First-principles data

CrTh₂N₃ in No. 71, j: 0.5, double counting: following, bands: r2scan, kelvin: 600 by r²SCAN+DMFT at 600 K with J = 0.5 eV, paramagnetic => paramagnetic DMFT band gap 0.0 eV, largest long-time local moment (z component, paramagnetic DMFT) 1.24 μ_B, maximum root-mean-square z component of the instantaneous local moment in DMFT 2.14 μ_B
Ti₃WO₈ in No. 6 by r²SCAN+U => atomic volume 10.8 A^3/atom
Bi₂Sb₂TeSe₅ in No. 6 by HSE06 hybrid DFT => calculated smallest direct gap 0.55 eV
HfAl4 in P4/nmm, no spin by r2SCAN meta-GGA => volumetric mass density 5.41 g/cm^3, cohesive energy of the solid 4.42 eV per atom, electronic density of states at the Fermi level N(E_F) 0.305 per eV per atom
CaY₂Po₄ in No. 63 by r²SCAN+rVV10 => ΔH_f -1.38 eV per atom
Cu₃ScO₃ in No. 2 by r2SCAN meta-GGA => magnetic moment per atom 0.00 μB/atom
HfTa₂W₄ in No. 139 by r2SCAN meta-GGA => magnetic moment per atom 0.00 μB/atom
BaCrAs in P4/nmm by HSE06 hybrid DFT => calculated E_g 0.00 eV
Rb₄WS₅ in No. 11 by r2SCAN meta-GGA => atomic volume 35.6 A^3/atom
La₃V₄Fe₃ in No. 129 by r2SCAN meta-GGA (remark: the magnetic order is undecided) => magnetic moment per atom 0.14 μB/atom
BiGa3O6 in C2/m by r²SCAN+rVV10 => ΔH_f -1.93 eV per atom
Nb₃O₇ in No. 139 by r2SCAN meta-GGA => atomic volume 14.0 A^3/atom
CuInZrTe₄ in No. 6 by r²SCAN+rVV10 => magnetic moment per atom 0.00 μB/atom
BaTi₂PdAs₄ in No. 57 by r2SCAN meta-GGA => atomic volume 21.9 A^3/atom
MgSc₃GeN₅ in No. 6 by r2SCAN meta-GGA => atomic volume 11.6 A^3/atom
VMnSi in P-62m by r2SCAN meta-GGA => magnetic moment per atom 0.00 μB/atom